La3NOS2 (space group C2/m), +1.5% shear strain between [100] and [010] by DFT-PBEsol -> computed smallest direct gap 1.820 eV
Mg3Zn2Te5 (space group I-4m2) by M05-2X -> computed smallest direct gap 4.834 eV
ordered Ge0.25Si0.75 (space group P-6m2), -1% biaxial strain in the (0001) plane by DFT (r2SCAN) -> computed smallest direct gap 1.238 eV
Cu2ScAlSe4 (space group I-42m), +1.5% biaxial strain in the (001) plane by r2SCAN+D3(BJ)+SOC -> computed smallest direct gap 1.473 eV
Al2GaAs3 (space group R3), on the lattice of Al2GaP3 by hybrid DFT (HSE06) -> computed smallest direct gap 2.360 eV
LiPN2 (space group I-42d) by DFT (LDA) -> computed smallest direct gap 4.421 eV
Na2CsNbO4 (space group I-42m), -2% biaxial strain in the (001) plane by HISS -> computed smallest direct gap 6.272 eV, energy relative to the unstrained cell 4.145 meV/atom, mean in-plane stress, positive in tension -1.862 GPa
zinc-blende cadmium(II) sulfide, +1.5% uniaxial strain along [111], other dimensions held by AM05 -> computed smallest direct gap 1.005 eV [lab value: unstrained CdS (cubic, F-43m): band gap = 2.5 eV (direct)]